Computed values

| Compound | Space group | Case | Theory | Remark | Result |
|---|---|---|---|---|---|
| NbMo2Si6 | C222, No. 21 | - | HSE06 | - | volume 13.6 Å³/atom |
| NbIr | P21/m, No. 11 | - | PBEsol | - | energy of formation -0.52 eV/atom |
| Hf2GePtS8 | C2/m, No. 12 | - | r2SCAN | - | energy of formation -1.03 eV/atom |
| D019 WCo3 | P63/mmc | -2% uniaxial strain along [0001] | PBEsol | - | density of states within about 0.2 eV of the Fermi level 0.813 states/eV per atom; spin polarisation near the Fermi level -2.65 %; largest spin moment on one atom 0.237 μB; energy relative to the unstrained cell 7.307 meV/atom; uniaxial stress, positive in tension -10.17 GPa |
| TiVPd2Si4 | P4/mmm, No. 123 | - | N12 | - | theoretical band gap 0.00 eV |
| Ti3Ru | Immm, No. 71 | - | LDA | - | density of states within about 0.2 eV of the Fermi level 1.139 states/eV per atom; mean Fermi velocity 2.615 10⁵ m/s |
| Ga3AlNAs3 | Pm, No. 6 | - | GFN1-xTB (tight binding) | - | lowest optical phonon at the zone centre (negative if imaginary) 40.72 cm⁻¹ |
| Ta2IrAl3 | P63/mmc, No. 194 | - | HSE06 | - | theoretical band gap 0.00 eV |
| Hf4NiGe | I422 | - | MACE-MPA-0 (machine-learned potential) | - | volume 18.8 Å³/atom |
| KHgBiF6 | P-6, No. 174 | - | PBEsol | - | theoretical smallest direct gap 3.476 eV |
| β-SrCN2 | - | - | PET-OMAD-S (machine-learned potential) | without LO-TO splitting | top optical phonon 2011 cm-1 |
| Y6In2GaP3 | C2/m | +1% biaxial strain in the (010) plane, other dimensions held | HSE06 | - | density of states within about 0.4 eV of the Fermi level 0.380 states/eV per atom; energy relative to the unstrained cell 2.513 meV/atom; mean in-plane stress, positive in tension 1.496 GPa |